First-principles data

| Compound | Case | Theory | Remark | Result |
|---|---|---|---|---|
| wurtzite GaN | pair made of a Ga vacancy defect and Ge incorporated on the Ga sublattice, charge -1, spin 1/2, about Cs symmetry, nucleus: N with 4 Ga at 1.94 to 1.97 Å, 2.97 Å from the atom with the most spin | DD-PBE0 on HSE06 geometries | - | isotropic ¹⁴N hfcc 4.45 MHz; ¹⁴N anisotropic hyperfine constant b (A∥ = a + 2b) 2.26 MHz; CQ(¹⁴N) 0.13 MHz; net spin within the atom's Voronoi cell 0.039 electrons |
| β-Si3N4 | Ge incorporated on the N sublattice, charge +2, spin 1/2, on the N site with 3 Si at a mean 1.73 Å, about C1 symmetry, nucleus: N with 3 Si at 1.71 to 1.74 Å, 2.95 Å from the atom with the most spin | r2SCAN on HSE06 geometries | this charge is never the stable one; in a test radical the isotropic part was over 25% off the all-electron value | isotropic ¹⁴N hfcc 14.6 MHz; ¹⁴N anisotropic hyperfine constant b (A∥ = a + 2b) 4.35 MHz |